Formula	Space group	Case	Method	Remark	Substitution energy [eV]
rhombohedral FrNa₂Cu₃P₂	R-3m	Ba_Fr center, 1 in 4	HSE06	doubtful: it includes the strain energy of another functional's geometry	-0.46
triclinic Tl₃TiOF₅	P1	Sb_Ti center, 1 in 4	LDA	doubtful: it includes the strain energy of another functional's geometry	7.57
double perovskite Sr₂AlTaO₆	Fm-3m	Ca_Sr center, 1 in 8	LDA	doubtful: it includes the strain energy of another functional's geometry	0.35
stannite-type Cu₂ZnSiTe₄	-	Rh_Cu center, 1 in 10	TM	doubtful: it includes the strain energy of another functional's geometry	1.14
tetragonal TaMoN	P4/nmm	Sn_Ta center, 1 in 8	SevenNet-l3i5 (machine-learned potential)	-	3.41
hexagonal Fe₂Si	P-62m	Cu_Fe center (13-fold site), 1 in 18	HSE06	-	0.62
brownmillerite-type Ca₂Al₂O₅	-	Sr_Ca center, 1 in 8	AM05	doubtful: it includes the strain energy of another functional's geometry	0.41
L12 MnNi₃	-	Nb_Ni center, 1 in 24	r²SCAN	-	0.51
tetragonal CaRhAl₅	P4/mmm	Cd_Al center (12-fold site), 1 in 20	HSE06	-	0.31
Tl2TiFCl4	P4/mmm	Se substituting for Cl, 1 in 16	HSE06	-	1.81
CuPN2	I-42d	Re substituting for P, 1 in 10	BEEF-vdW	doubtful: it includes the strain energy of another functional's geometry	2.59
hexagonal YSi₂	-	Ti_Si center, 1 in 24	PBEsol	doubtful	0.31